{"formula": "NiSbO2", "sg": "C222_1", "case": "+2% uniaxial strain parallel to [100]", "xc": "r2SCAN meta-GGA", "net magnetic moment μ [μB/atom]": 0.26}
{"formula": "Mo3IrAgAl3", "sg": "P3m1", "xc": "PET-OMAD-S (machine-learned potential)", "average volume per atom [Å^3/atom]": 16.2}